Computed values

Crystal; System; Theory; Remark; Size of the quadrupole coupling C_Q of ⁶⁷Zn (mean over 9 sites where that is Zn) [MHz]; Size of the quadrupole coupling C_Q of ⁶⁷Zn (lowest of 9 sites where that is Zn) [MHz]; Size of the quadrupole coupling C_Q of ⁶⁷Zn (highest of 9 sites where that is Zn) [MHz]; Scatter (1σ) of the size of the quadrupole coupling C_Q of ⁶⁷Zn (over 9 sites where that is Zn) [MHz]
amorphous InGaZnO4 (cooled at 3 K/ps); "metal with a share of the trapped electrons at an O vacancy holding one H (charge -1; with two electrons trapped on metals)"; HSE06 on r²SCAN geometries; "such values missed their lab check; a learned potential made the glass; most sites may ionize in a larger cell; most sites are probably less stable than at charge +1"; 22.3; 14.5; 30.8; 5.1